According to ωB97X-D3(BJ), the gas-phase protolysis MoH(O)2Br + H2 → MoH2(O)2 + HBr has a reacting Mo-Br bond length in reactant 1 of 2.39 Å, a Mo–Br Mayer bond order in the first reactant (reacting bond) of 1.03, a Mo Hirshfeld charge (first reactant) of 0.83 e, an interatomic distance of the second reactant's H–H bond involved in the reaction of 0.76 Å and an order of the reacting hydrogen-hydrogen bond in the second reactant from Mayer analysis of 1.00.
At the ωB97X-D3(BJ) level, the transition state of the gas-phase ligand exchange MoO2(CH3)Br + Al(CH3)3 → MoO2(CH3)2 + Al(CH3)2Br (singlet path) shows a Mo···Br separation in the bond undergoing cleavage of 2.46 Å, a Mayer bond index of the breaking Mo···Br bond of 1.01, an Al···C separation in the bond undergoing cleavage of 2.63 Å, a Mayer bond index of the breaking Al···C bond of 0.18, a forming Mo–C bond length of 2.23 Å and a Mayer bond order (MBO) of the Mo–C bond being formed of 0.97.